Computed values

Calculations on the reaction La-O + NH3 → La-NH2 + H-O of one molecule with one La-O bond in non-crystalline La2O3 (one typical site: 2.46 Å bond, attacked La with 7 O neighbors, leaving O with 4 La neighbors, angles to the bond 104°, 106° and 135°) with r2SCAN on r2SCAN+rVV10 geometries (remark: not checked against measurements; a learned potential made the glass; other bonds change too; the search is unsure in glasses with a metal; includes a lasting rearrangement of the glass) yield an energy of the pre-reaction complex relative to the gas-phase molecule and the bare glass of -0.15 eV.

With r2SCAN on r2SCAN+rVV10 geometries, we obtain for the reaction Si-O + CH3OH → Si-OCH3 + H-O of one molecule with one Si-O bond in amorphous SiOCN network in which 11% of the atoms are hydrogen (simulation cell Si40O40N18C10H14) (single reaction site picked for a low TS: breaking bond 1.63 Å, first shell of attacked Si 4 O, first shell of leaving O 2 Si, angle at leaving atom 144°) (remark: not checked against measurements; the glass is a bond-switching model) an energy of the pre-reaction complex relative to the gas-phase molecule and the bare glass of -0.45 eV.

Calculations on the reaction Si-N + HBr → Si-Br + H-N of one molecule with one Si-N bond in amorphous Si4O5N2 (at one 1.73 Å bond picked as typical, with the attacked Si bonded to 2 O and 2 N, and the leaving N to 3 Si at angles of 107° and 129° to the bond) with rev-vdW-DF2 on r2SCAN+rVV10 geometries (remark: not checked against measurements; a learned potential made the glass) yield an energy of the pre-reaction complex relative to the gas-phase molecule and the bare glass of -0.39 eV.

With PBE0-D3(BJ) on r2SCAN+rVV10 geometries, we obtain for the reaction B-O + HBr → B-Br + H-O of one molecule with one B-O bond in borophosphosilicate glass with three B and two P to 14 Si (modelled as Si28B6P4O75) (at one 1.35 Å bond picked as typical, with the attacked B bonded to 3 O, and the leaving O to 1 B and 1 Si at an angle of 142° to the bond) (remark: not checked against measurements; the glass is a bond-switching model) an energy of the pre-reaction complex relative to the gas-phase molecule and the bare glass of -0.06 eV.